Simulation summary

* SrCdIn [C2/m, No. 12]: r2SCAN+SOC formation enthalpy -0.52 eV atom⁻¹
* WTiN [C2/m, No. 12]: SevenNet-0 (machine-learned potential) formation enthalpy -0.85 eV atom⁻¹
* MgAg4Zn2Ga [P4/mmm, No. 123]: HSE06 (remark: doubtful: it relaxed to a cell whose proportions differ from the given one's by over 8%) formation enthalpy -0.09 eV atom⁻¹
* ordered In0.25Ga0.75P0.5As0.5 [Pm, No. 6]: PET-OMat-S (machine-learned potential) formation enthalpy -0.30 eV atom⁻¹
* MgAl2O4 [Cmcm]: SCAN (remark: doubtful: it includes the strain energy of another functional's geometry) formation enthalpy -3.27 eV atom⁻¹; vs experiment: MgAl2O4 (spinel, Fd-3m): formation enthalpy = -3.4059 eV/atom (298 K)
* In4AlAsBi4 [R3m, No. 160]: MS2 (remark: doubtful: it includes the strain energy of another functional's geometry) formation enthalpy 0.05 eV atom⁻¹
* Sc5Cr [Cmmm, No. 65]: PBEsol (remark: not the ground state) formation enthalpy 0.15 eV atom⁻¹
* Mg3Hf2ZrIr3In3 [Imm2, No. 44]: r2SCAN formation enthalpy -0.54 eV atom⁻¹
* ordered In0.5Ga0.5Sb0.75As0.25 [C2, No. 5]: PBEsol formation enthalpy -0.12 eV atom⁻¹
* ScHOSe [P21/m, No. 11]: MACE-MPA-0+D3(BJ) (machine-learned potential) formation enthalpy -2.01 eV atom⁻¹
* Hf2TiC2 [R-3m, No. 166]: r2SCAN-L formation enthalpy -0.85 eV atom⁻¹
* Ti4InC2As [P-6m2, No. 187]: r2SCAN-L formation enthalpy -0.86 eV atom⁻¹
* Sr3Sc2Ag2O5Se2 [I4/mmm, No. 139]: MACE-MPA-0 (machine-learned potential) formation enthalpy -2.48 eV atom⁻¹
* SnPbGe10 [Cm, No. 8]: r2SCAN formation enthalpy 0.09 eV atom⁻¹
* Ta2WTi2 [I4mm, No. 107]: r2SCAN formation enthalpy 0.08 eV atom⁻¹
* In3Al2N3P2 [Cm, No. 8]: r2SCAN+D3(BJ)-ATM formation enthalpy -0.47 eV atom⁻¹